Formula  Functional  Remark  Result
Ta(110) (Im-3m)/ZnTe(110) (F-43m)  r2SCAN+rVV10  this method failed a lab check: work of separation  work of separation per unit area 2.03 J/m²
SiO2(101) (P4_12_12)/Ba5Nb4O15(0001) (P-3m1)  r2SCAN+rVV10  -  work of separation per unit area 0.390 J/m²; shortest distance across the interface 2.51 Å; interface dipole potential step ΔV 2.00 eV
Cu(111) (Fm-3m)/AgGaS2(101) (I-42d)  r2SCAN+rVV10  this method failed a lab check: work of separation  work of separation per unit area 1.48 J/m²
Fm-3m Al(100) on I-42m Cu2CdSnS4(001)  r2SCAN+rVV10  this method failed a lab check: work of separation  work of separation per unit area 0.980 J/m²
Mo(110) (Im-3m)/BaCu2O2(001) (I4_1/amd)  r2SCAN+rVV10  this method failed a lab check: work of separation  work of separation per unit area 1.91 J/m²
Pbcm CaNb2O4(010) on I4/mcm SrS2(100)  r2SCAN+rVV10  -  work of separation per unit area 1.13 J/m²; shortest distance across the interface 2.74 Å; interface dipole potential step ΔV -1.30 eV
TbTe(100) (Fm-3m)/Ti2GaN(0001) (P6_3/mmc), coincidence cell 2  r2SCAN+rVV10  -  work of separation per unit area 2.23 J/m²; shortest distance across the interface 2.69 Å; contact potential -1.50 eV
CaF2(110) (Fm-3m)/La2Hf2O7(110) (Fd-3m)  r2SCAN+rVV10  -  work of separation per unit area 1.10 J/m²; shortest distance across the interface 2.25 Å; interface dipole potential step ΔV -0.263 eV
TiW(100) (Fd-3m) [bcc (100)]/YSi2(001) (I4_1/amd)  r2SCAN+rVV10  -  work of separation per unit area 4.06 J/m²; shortest distance across the interface 2.44 Å; contact potential -0.592 eV
Hf3Te2(001) (I4/mmm)/NdNbO4(110) (C2/c)  r2SCAN+rVV10  this method failed a lab check: work of separation  work of separation per unit area 0.404 J/m²
Ta2C(01-11) (P-3m1)/LiGa(110) (Fd-3m)  r2SCAN+rVV10  -  work of separation per unit area 2.21 J/m²; shortest distance across the interface 2.04 Å; contact potential 0.484 eV
HfS2(0001) (P-3m1)/GaSe(0001) (P6_3/mmc)  r2SCAN+rVV10  -  work of separation per unit area 0.274 J/m²; shortest distance across the interface 3.79 Å; interface dipole potential step ΔV 0.00748 eV